Computed values

1. CHC/Ru(0001), surface cell area 1.02 nm²: optB88-vdW//rev-vdW-DF2 (remark: at best metastable in rev-vdW-DF2) E_form per adsorbate (mean, 9.8 nm⁻², reference states CH4(g), H2(g)) 3.24 eV
2. Al3Ti(110)-Al surface carrying an atomic N adlayer, surface cell area 1.4 nm²: optB88-vdW//rev-vdW-DF2 (remark: not checked against measurements; the surface itself rearranges; may be far too high, as forms that rebuild the surface were set aside) mean reaction energy per adsorbate for forming the adlayer from N2(g), at 12.9 nm⁻² -1.77 eV, mean reaction energy per adsorbate for forming the adlayer from N2(g), at 15.0 nm⁻² -1.69 eV
3. Cp/NiAl(110) (Al/Ni-terminated), surface cell area 1.64 nm²: rev-vdW-DF2 (remark: not checked against measurements) E_form per adsorbate (mean, 5.5 nm⁻², reference states CH4(g), H2(g)) 6.39 eV
4. adlayer of Me-amd on Ni/Si-terminated NiSi(010) (axes b < a < c), 1.73 nm² cell, Me-amd: N,N'-dimethylacetamidinate: optB88-vdW//rev-vdW-DF2 (remark: not checked against measurements) average formation energy per adsorbate at a coverage of 0.6 nm⁻², relative to gas-phase CH4, NH3 and H2 2.01 eV, average formation energy per adsorbate at a coverage of 1.2 nm⁻², relative to gas-phase CH4, NH3 and H2 2.12 eV, average formation energy per adsorbate at a coverage of 1.7 nm⁻², relative to gas-phase CH4, NH3 and H2 2.23 eV, average formation energy per adsorbate at a coverage of 2.3 nm⁻², relative to gas-phase CH4, NH3 and H2 2.33 eV, average formation energy per adsorbate at a coverage of 2.9 nm⁻², relative to gas-phase CH4, NH3 and H2 2.42 eV, average formation energy per adsorbate at a coverage of 3.5 nm⁻², relative to gas-phase CH4, NH3 and H2 2.68 eV
5. SiF-covered Co/Si-terminated CoSi(100), surface cell area 1.17 nm²: r²SCAN+rVV10//rev-vdW-DF2 (remark: not checked against measurements; lies above a mixture of thinner and denser layers in rev-vdW-DF2; the slab's lower magnetic state isn't used) average formation energy per adsorbate at a coverage of 13.7 nm⁻², relative to gas-phase HF, SiH4 and H2 -1.45 eV
6. CH3C/Ni(111), surface cell area 0.85 nm²: optB88-vdW//rev-vdW-DF2 (remark: not checked against measurements) E_form per adsorbate (mean, 1.2 nm⁻², reference states CH4(g), H2(g)) 1.27 eV, E_form per adsorbate (mean, 3.5 nm⁻², reference states CH4(g), H2(g)) 1.27 eV, E_form per adsorbate (mean, 4.7 nm⁻², reference states CH4(g), H2(g)) 1.26 eV, E_form per adsorbate (mean, 5.9 nm⁻², reference states CH4(g), H2(g)) 1.30 eV, E_form per adsorbate (mean, 7.1 nm⁻², reference states CH4(g), H2(g)) 1.35 eV, E_form per adsorbate (mean, 8.3 nm⁻², reference states CH4(g), H2(g)) 1.42 eV
7. CH3O/Mo(111), surface cell area 1.2 nm²: rev-vdW-DF2 average formation energy per adsorbate at a coverage of 0.8 nm⁻², relative to gas-phase CH4, H2O and H2 -0.29 eV, average formation energy per adsorbate at a coverage of 3.3 nm⁻², relative to gas-phase CH4, H2O and H2 -0.34 eV, average formation energy per adsorbate at a coverage of 5.8 nm⁻², relative to gas-phase CH4, H2O and H2 -0.37 eV, average formation energy per adsorbate at a coverage of 6.7 nm⁻², relative to gas-phase CH4, H2O and H2 -0.36 eV, average formation energy per adsorbate at a coverage of 8.3 nm⁻², relative to gas-phase CH4, H2O and H2 -0.28 eV, average formation energy per adsorbate at a coverage of 10.0 nm⁻², relative to gas-phase CH4, H2O and H2 -0.05 eV
8. adlayer of dmap on Si-terminated NiSi2(111), 1.54 nm² cell, dmap: 1-dimethylamino-2-propoxide: rev-vdW-DF2 (remark: not checked against measurements) average formation energy per adsorbate at a coverage of 4.6 nm⁻², relative to gas-phase CH4, H2O, NH3 and H2 3.63 eV
9. adlayer of oxygen atoms on the Si/Ti-terminated (131) facet of TiSi2 in the C54 structure (unit cell with a < b < c), surface cell area 1.11 nm²: optB88-vdW//rev-vdW-DF2 (remark: not checked against measurements) mean reaction energy per adsorbate for forming the adlayer from O2(g), at 0.9 nm⁻² -4.41 eV, mean reaction energy per adsorbate for forming the adlayer from O2(g), at 2.7 nm⁻² -4.35 eV, mean reaction energy per adsorbate for forming the adlayer from O2(g), at 5.4 nm⁻² -4.15 eV
10. layer of adsorbed NH2 on silicon-terminated Mo5Si3 (110), surface cell area 1.01 nm²: optB88-vdW//rev-vdW-DF2 (remark: not checked against measurements; the surface itself rearranges) E_form per adsorbate (mean, 9.9 nm⁻², reference states NH3(g), H2(g)) -0.50 eV, E_form per adsorbate (mean, 11.9 nm⁻², reference states NH3(g), H2(g)) -0.39 eV, E_form per adsorbate (mean, 13.9 nm⁻², reference states NH3(g), H2(g)) -0.22 eV, E_form per adsorbate (mean, 15.9 nm⁻², reference states NH3(g), H2(g)) 0.05 eV
11. layer of Br adatoms on the Si-terminated (112) surface of tetragonal MoSi2, surface cell area 1.24 nm²: RPBE//rev-vdW-DF2 (remark: not checked against measurements; the surface itself rearranges; may be far too high, as forms that rebuild the surface were set aside) mean reaction energy per adsorbate for forming the adlayer from Br2(g), at 10.5 nm⁻² -0.64 eV
12. OH/Ir(111), surface cell area 1.03 nm²: RPBE//rev-vdW-DF2 (remark: a forced packing, past saturation) E_form per adsorbate (mean, 16.5 nm⁻², reference states H2O(g), H2(g)) 0.74 eV
13. adlayer of TaCp on N-terminated ε-TaN(10-11), surface cell area 1.96 nm²: RPBE//rev-vdW-DF2 (remark: not checked against measurements) adlayer formation energy per adsorbate at 0.5/nm², with bulk Ta, gaseous CH4 and gaseous H2 as reference states 5.38 eV, adlayer formation energy per adsorbate at 1.0/nm², with bulk Ta, gaseous CH4 and gaseous H2 as reference states 5.39 eV, adlayer formation energy per adsorbate at 1.5/nm², with bulk Ta, gaseous CH4 and gaseous H2 as reference states 5.45 eV, adlayer formation energy per adsorbate at 2.0/nm², with bulk Ta, gaseous CH4 and gaseous H2 as reference states 5.47 eV, adlayer formation energy per adsorbate at 2.6/nm², with bulk Ta, gaseous CH4 and gaseous H2 as reference states 5.59 eV, adlayer formation energy per adsorbate at 3.1/nm², with bulk Ta, gaseous CH4 and gaseous H2 as reference states 5.67 eV
14. layer of CH3CH(CH3)O adsorbed on the silicon-terminated (210) face of TiSi (indexed with b < c < a), surface cell area 0.97 nm²: rev-vdW-DF2 (remark: not checked against measurements) average formation energy per adsorbate at a coverage of 1.0 nm⁻², relative to gas-phase CH4, H2O and H2 0.70 eV, average formation energy per adsorbate at a coverage of 2.1 nm⁻², relative to gas-phase CH4, H2O and H2 0.63 eV, average formation energy per adsorbate at a coverage of 3.1 nm⁻², relative to gas-phase CH4, H2O and H2 0.66 eV, average formation energy per adsorbate at a coverage of 4.1 nm⁻², relative to gas-phase CH4, H2O and H2 0.67 eV, average formation energy per adsorbate at a coverage of 5.1 nm⁻², relative to gas-phase CH4, H2O and H2 0.99 eV
15. CH3C* on Al-terminated γ-TiAl(110), surface cell area 1.37 nm²: RPBE//rev-vdW-DF2 (remark: not checked against measurements; the surface itself rearranges) E_form per adsorbate (mean, 8.8 nm⁻², reference states CH4(g), H2(g)) 2.89 eV, E_form per adsorbate (mean, 9.5 nm⁻², reference states CH4(g), H2(g)) 3.01 eV
16. an adlayer of SiCl on Si-terminated PtSi(011) (axes b < a < c), 1.58 nm² cell: optB88-vdW//rev-vdW-DF2 (remark: not checked against measurements; the surface itself rearranges; at best metastable in rev-vdW-DF2) average formation energy per adsorbate at a coverage of 10.1 nm⁻², relative to gas-phase SiH4, HCl and H2 -0.99 eV